dititanium nitride [P42/mnm], bound B–vacancy pair, with the vacancy on the N site, / r2SCAN+rVV10 on rescaled r2SCAN geometries (remark: not checked against measurements) / common logarithm of the vacancy content per matrix atom that puts half of the B in B–vacancy complexes at 100 °C -25.9 / common logarithm of the vacancy content per matrix atom that puts half of the B in B–vacancy complexes at 400 °C -14.1 / common logarithm of the vacancy content per matrix atom that puts half of the B in B–vacancy complexes at 800 °C -8.6
dimolybdenum carbide [Pbcn], bound B–vacancy pair, with the vacancy on the Mo site, / r2SCAN+rVV10 on rescaled r2SCAN geometries (remark: not checked against measurements) / common logarithm of the vacancy content per matrix atom that puts half of the B in B–vacancy complexes at 100 °C -13.1 / common logarithm of the vacancy content per matrix atom that puts half of the B in B–vacancy complexes at 400 °C -7.6 / common logarithm of the vacancy content per matrix atom that puts half of the B in B–vacancy complexes at 800 °C -5.1
tungsten carbide [P-6m2], bound B–vacancy pair, with the vacancy on the W site, / r2SCAN+rVV10 on rescaled r2SCAN geometries (remark: not checked against measurements) / common logarithm of the vacancy content per matrix atom that puts half of the B in B–vacancy complexes at 100 °C -27.0 / common logarithm of the vacancy content per matrix atom that puts half of the B in B–vacancy complexes at 400 °C -15.6 / common logarithm of the vacancy content per matrix atom that puts half of the B in B–vacancy complexes at 800 °C -10.3
zirconium mononitride [Fm-3m], bound B–vacancy pair, with the vacancy on the N site, / r2SCAN (remark: not checked against measurements) / common logarithm of the vacancy content per matrix atom that puts half of the B in B–vacancy complexes at 100 °C -63.3 / common logarithm of the vacancy content per matrix atom that puts half of the B in B–vacancy complexes at 400 °C -34.8 / common logarithm of the vacancy content per matrix atom that puts half of the B in B–vacancy complexes at 800 °C -21.6
tantalum mononitride [P-62m], bound B–vacancy pair, with the vacancy on the Ta site,, the lowest of the inequivalent Ta sites / RPBE on rescaled r2SCAN geometries (remark: not checked against measurements; includes the vacancy's move to another kind of site) / common logarithm of the vacancy content per matrix atom that puts half of the B in B–vacancy complexes at 100 °C -25.6 / common logarithm of the vacancy content per matrix atom that puts half of the B in B–vacancy complexes at 400 °C -14.2 / common logarithm of the vacancy content per matrix atom that puts half of the B in B–vacancy complexes at 800 °C -9.0
Ta2AlC [P63/mmc], bound B–vacancy pair, with the vacancy on the C site, / RPBE on rescaled r2SCAN geometries (remark: not checked against measurements; the lowest interstitial has a host atom off its site, which may take a high barrier to reach; in the undisturbed crystal it would dissolve less, bind to vacancies more strongly and perhaps move faster) / common logarithm of the vacancy content per matrix atom that puts half of the B in B–vacancy complexes at 100 °C -38.6 / common logarithm of the vacancy content per matrix atom that puts half of the B in B–vacancy complexes at 400 °C -21.3 / common logarithm of the vacancy content per matrix atom that puts half of the B in B–vacancy complexes at 800 °C -13.3
VC [Fm-3m], B trapped at a vacancy of C / r2SCAN (remark: not checked against measurements; run without spin, though r2SCAN would give the crystal moments) / common logarithm of the vacancy content per matrix atom that puts half of the B in B–vacancy complexes at 100 °C -13.6 / common logarithm of the vacancy content per matrix atom that puts half of the B in B–vacancy complexes at 400 °C -7.6 / common logarithm of the vacancy content per matrix atom that puts half of the B in B–vacancy complexes at 800 °C -4.8
tungsten [Pm-3n], B bound to a monovacancy, the lowest of the inequivalent W sites / RPBE on rescaled r2SCAN geometries (remark: not checked against measurements) / common logarithm of the vacancy content per matrix atom that puts half of the B in B–vacancy complexes at 100 °C -40.7 / common logarithm of the vacancy content per matrix atom that puts half of the B in B–vacancy complexes at 400 °C -22.6 / common logarithm of the vacancy content per matrix atom that puts half of the B in B–vacancy complexes at 800 °C -14.3